## Ti<sub>4</sub>AsSe<sub>5</sub> (space group C2/m, No. 12)
r²SCAN results
density of states at the Fermi energy: 0.56 per eV per atom

## ThCr2Si2-type SmNi₂As₂
r²SCAN results
resistivity–mean free path product along the worst axis: 17.4 ×10⁻¹⁶ Ω m²

## CrGa<sub>2</sub>Sb<sub>2</sub> (space group Ibam, No. 72)
r²SCAN results
average volume per atom: 21 Å^3/atom

## BaYCo4P4 (space group P4/mmm)
r²SCAN results
ratio of absorption cross-section to particle volume for a small sphere suspended in water at wavelengths of 400 to 700 nm: 21 μm²/μm³
ratio of absorption cross-section to particle volume for a small sphere suspended in water at wavelengths of 700 to 1350 nm: 8.1 μm²/μm³

## Rb2CaMnI6 (space group R-3)
r2SCAN+U+rVV10 results
formation energy from the elements: -1.5 eV atom⁻¹

## CaInAlS4 (space group Cmcm)
r²SCAN results
formation energy from the elements: -1.4 eV atom⁻¹

## Sc<sub>2</sub>PdB<sub>6</sub> (space group Pbam, No. 55)
r²SCAN results
average volume per atom: 10 Å^3/atom

## C<sub>4</sub>H<sub>6</sub>NO<sub>5</sub>Rh (space group P2<sub>1</sub>/c, No. 14)
r2SCAN+rVV10 shifted to the HSE06 gap results
long-wavelength refractive index: 2.07
high-frequency dielectric constant ε<sub>∞</sub>: 4.27
real refractive index (589 nm): 2.35
birefringence Δn at long wavelengths: 0.827
optical anisotropy Δn (589 nm): 1.343
optical absorption edge at 1 μm⁻¹ (direct transitions only): 2.43 eV

## BaPd<sub>2</sub>Sn<sub>2</sub> (space group P4/nmm, No. 129)
r²SCAN results
computed band gap: 0.0 eV

## MgRuGa (space group I4mm, No. 107)
r²SCAN results
avg. Bader charge (Mg): 1.58 e
avg. Bader charge (Ru): -1.45 e
avg. Bader charge (Ga): -0.13 e

## C<sub>16</sub>H<sub>10</sub>O<sub>10</sub>Zn<sub>2</sub> (space group P-1, No. 2)
r2SCAN+rVV10 results
per-atom electron population of the occupied O(2p) states: 4.8
occupied O 2p band centre relative to the VBM: -4.00 eV

## Fe<sub>3</sub>Ni<sub>4</sub>Pt (space group Pmma, No. 51)
r²SCAN results
modulus of the Fe atomic spin moment with SO coupling: 3.08 μB
modulus of the Ni atomic spin moment with SO coupling: 0.79 μB
modulus of the Pt atomic spin moment with SO coupling: 0.38 μB
total spin magnetic moment with spin-orbit coupling: 12.08 μB per formula unit

## Na<sub>2</sub>Ru<sub>2</sub>O<sub>7</sub> (space group C2/m, No. 12)
r²SCAN results
conduction-band effective mass at 5° from the a axis: 3.7 m_e
electron effective mass along a direction 5° from the reciprocal axis c*: 9.8 m_e

## Cm2PoO2 (space group I4/mmm)
r2SCAN shifted to the HSE06 gap results
n(E ⊥ c) at 589 nm: 3.43
refractive index n in the crystallographic c direction at λ = 589 nm: 2.87

## Ca2LaSb2 (space group P-3m1)
r2SCAN+rVV10 results
formation energy from the elements: -1.2 eV atom⁻¹

## Ag<sub>2</sub>HgGeTe<sub>2</sub>Se<sub>2</sub> (space group C2, No. 5)
r2SCAN+rVV10 results
VB1–VB2 splitting: 0.04 eV